dissociation of adsorbed HCOOH to adsorbed HCO and OH on the Ru(0001) surface with C₂H₅ preadsorbed at a coverage of 4.9 nm⁻², in-plane cell area 1.02 nm² | optB88-vdW//rev-vdW-DF2 (remark: the same calculation in rev-vdW-DF2 missed its lab check on clean surfaces' barriers; the layer has a lower arrangement that the search missed; the search may have missed a lower arrangement of the layer) | activation barrier from the adsorbed reactant: 0.24 eV | reverse activation barrier from the separately adsorbed products: 0.59 eV | energy of the transition state less that on the clean surface, both relative to the gas: 0.12 eV
elementary step Ni(cyclo[CCHCHCHCH])(CH₂CHCH₂)* → Ni(CH₂CHCH₂)* + cyclo[CCHCHCHCH]* over NiAl(100) with Al termination | r2SCAN+rVV10//rev-vdW-DF2 (remark: the same calculation in rev-vdW-DF2 missed its lab check; an adsorbate's ring lies on the surface, and has nearly left its metal; the saddle has no imaginary mode on a rigid slab; close to its periodic image, so may depend on the cell's size) | activation barrier from the adsorbed reactant: 0.77 eV